First-principles data

According to DFT-r2SCAN, an O vacancy with 2 H atoms added near the interface between orthorhombic Hf0.5Zr0.5O2(100) and amorphous SiO2 (0.6 Å into the amorphous SiO2 from interface 1) (remark: one site in one model; includes a wider rearrangement of the stack; not checked against measurements) has an energy released on binding 2 free H atoms at constant charge +2 of 4.53 eV and a binding energy (positive if bound) relative to 2 free H atoms (Fermi level at mid-gap of orthorhombic Hf0.5Zr0.5O2) of 4.53 eV.